Simulation summary

Formula & System & Functional & Remark & log10 of the ratio of the uptake rate on Ru(0001) to that on AlN at 150 °C & log10 of the ratio of the uptake rate on Ru(0001) to that on AlN at 250 °C & log10 of the ratio of the uptake rate on Ru(0001) to that on AlN at 350 °C \\
\hline
Ru(0001) (bare) vs. AlN(0001) (top Al sites: 3/4 NH₂, 1/4 NH₃) & initial uptake of tricarbonyl(1,3-cyclohexadiene)ruthenium with no inhibitor, precursor pressure of 10 Pa & transition-state theory on rev-vdW-DF2//r2SCAN+rVV10 (no better than guessing on published processes) & this method missed its lab check on sticking probabilities; first steps on ideal surfaces, not a film's selectivity; this approach missed its lab check on selectivity; uptake on Ru(0001) may be too high & 24.6 & 20.7 & 18.0 \\